Computed values

compound, case, theory, remark, result
a-SiO₂ with 4.1 F atoms/nm², "etch step (*O)SiF3 + HF(g) + NH3(g) → *OH + NH3(g) + SiF4(g) (HF breaking the last Si-O back bond, with NH3 as the proton's relay; once the site has reacted with 1 HF), initial coordination shell of the reacting Si: 3 F at 1.56, 1.57 and 1.57 Å plus 1 O at 1.61 Å, scissile bond 1.61 Å, supercell area 1.45 nm²", RPBE//r2SCAN+rVV10, "r2SCAN+rVV10 missed its lab check on barriers; a barrierless path may exist; a higher saddle may lie on the way; one patch of a glass that a learned potential made; one site of one small amorphous model; the saddle covers only a later part of the step; the surface is metastable, as it has a lower form", transition-state energy (relative to the separated reactants) -0.49 eV
clean (111) facet of Cu, "reaction [C4H9S]* + AlMe3 → Me* + [C4H9S]AlMe2 (AlMe3 = trimethylaluminium) at a full inhibitor layer of butanethiol (bound by BuSH → C4H9S* + ½ H2; 6.1 per nm²), less one molecule per cell,, slab cell with a surface area of 1.48 nm²", r2SCAN+rVV10, not checked against measurements, transition-state energy (relative to the separated reactants) 0.68 eV; activation barrier (from the adsorbed state) 1.23 eV; reaction energy (from the separated reactants to the adsorbed products) 0.03 eV; reaction energy (from the separated reactants to the separated products) 0.96 eV
"OH- and NH-terminated β-Si₃N₄(0001) (6.0 OH/nm², 6.0 NH/nm²)", "reaction O-H* + MoO2Cl2 → O-MoO2Cl* + HCl at a full inhibitor layer of bis(dimethylamino)dimethylsilane (bound by SiMe2(NMe2)2 + H* → SiC4H12N* + C2H7N; 2.0 per nm²), slab cell with a surface area of 1.50 nm²", r2SCAN+rVV10, not checked against measurements; an unconfirmed saddle; the slab has a lower form, transition-state energy (relative to the separated reactants) 0.99 eV; activation barrier (from the adsorbed state) 1.66 eV
clean (110) facet of W, "reaction [C2H5O]* + HfCp2Me2 → Me* + [C2H5O]Hf(C5H5)2Me (HfCp2Me2 = bis(cyclopentadienyl)dimethylhafnium) at a full inhibitor layer of ethanol (bound by EtOH → C2H5O* + ½ H2; 6.7 per nm²), less one molecule per cell,, slab cell with a surface area of 1.48 nm²", optB88-vdW//r2SCAN+rVV10, "not checked against measurements; a higher saddle may lie on the way; an inhibitor lifts off the surface, over an unknown barrier; includes a rearrangement of the surface; the reference layer relaxed to a lower form; the top may be a constrained point on the way into the layer", transition-state energy (relative to the separated reactants) 1.68 eV
clean (0001) facet of Ru, "reaction Hf(NMe2)4 → C8H23HfN4* + H* (by C-H scission; Hf(NMe2)4 = tetrakis(dimethylamido)hafnium) at a full inhibitor layer of hexanethiol (bound by HexSH → C6H13S* + ½ H2; 5.7 per nm²), less one molecule per cell,, slab cell with a surface area of 1.57 nm²", r2SCAN+rVV10, "not checked against measurements; from a constrained structure, not a true saddle", "transition-state energy (relative to the separated reactants) 3.06 eV; activation barrier (from the adsorbed state) 3.77 eV; shift of the transition-state energy by the inhibitor (inhibited less uninhibited surface, each at its best site) 6.63 eV"
OH-terminated amorphous Al₂O₃ (7.2 OH nm⁻²), "reaction O-H* + MoO2Cl2 → O-MoO2Cl* + HCl at a full inhibitor layer of benzotriazole (bound by benzotriazole + OH* → C6H4N3* + H2O; 3.6 per nm²), slab cell with a surface area of 1.11 nm²", r2SCAN+rVV10, not checked against measurements; one patch of a glass that a learned potential made; the slab has a lower form, transition-state energy (relative to the separated reactants) 0.98 eV; activation barrier (from the adsorbed state) 1.48 eV; reaction energy (from the separated reactants to the adsorbed products) 0.47 eV; reaction energy (from the separated reactants to the separated products) 1.00 eV
amorphous HfO2 with 6.7 OH per nm², "reaction O-H* + HfCp(NMe2)3 → O-Hf(C5H5)(NMe2)2* + HNMe2 (HfCp(NMe2)3 = (cyclopentadienyl)tris(dimethylamido)hafnium) at a full inhibitor layer of aniline (bound by aniline + OH* → C6H6N* + H2O; 4.2 per nm²), less one molecule per cell,, 1.19 nm² cell", ωB97M-V//r2SCAN+rVV10, "not checked against measurements; a surface atom is drawn up, over an unknown barrier; an unconfirmed saddle; one patch of a glass that a learned potential made", "transition-state energy (relative to the separated reactants) 0.67 eV; activation barrier (from the adsorbed state) 1.61 eV; shift of the transition-state energy by the inhibitor (inhibited less uninhibited surface, each at its best site) 2.48 eV"
bare TiN(100), "reaction RuO4 → RuO3* + O* at a full inhibitor layer of pyridine (bound by pyridine → C5H4N* + ½ H2; 4.5 per nm²), 1.78 nm² cell", rev-vdW-DF2//r2SCAN+rVV10, "not checked against measurements; from a constrained structure, not a true saddle; its electronic state is in doubt", "transition-state energy (relative to the separated reactants) -3.41 eV; shift of the transition-state energy by the inhibitor (inhibited less uninhibited surface, each at its best site) 2.20 eV"